First-principles data

Calculations on HfTiGe₂ (space group Amm2, no. 38) (+2% (001) biaxial strain) with DFT (PBEsol) yield a unit-cell edge length a of 7.609 Å, a length of lattice vector b of 3.875 Å, a length of lattice vector c of 4.652 Å, a mass density of 8.998 g/cm^3, an average nearest-neighbor distance ⟨dNN⟩ of 2.685 Å and a minimum first-shell distance around Ti of 2.653 Å.

With rev-vdW-DF2, we obtain for MgSnGe₂O₄ (space group I4mm, no. 107) an enthalpy of formation of -1.6 eV per atom.

Calculations on Bi₂Sb₂Se₃Te₃ (space group R3m, no. 160) with PET-OMAD-S+D3(BJ) (machine-learned potential) yield a mean atomic volume of 28 A^3/atom.

Calculations on AgInCl₄ (space group C2/m, no. 12) with PBE+D3(BJ) (remark: without LO-TO splitting) yield a highest-frequency Γ mode without LO–TO splitting of 280 1/cm.

Calculations on SrCoCO₂ (space group P4/mmm, no. 123) with DFT (LDA) (remark: doubtful: it includes the strain energy of another functional's geometry) yield an enthalpy of formation of -1.0 eV per atom.

Calculations on tetragonal CsO₂ with DFT (LDA) yield a N(E) within ~0.2 eV of EF of 2.085 states/eV per atom and an avg. Fermi velocity vF of 1.086 10⁵ m/s.

With PET-OMat-S (machine-learned potential), we obtain for Hf₂Ti₅IrSi₈ (space group Pm, no. 6) (+1.2% (010) biaxial strain) a ΔE vs. the undeformed cell of 3.485 meV/atom and an average in-plane stress (σxx + σyy)/2 (tensile > 0) of 2.899 GPa.

Calculations on AlB5N6 (space group Amm2) with PBE+D3(BJ) yield a mean atomic volume of 10 A^3/atom.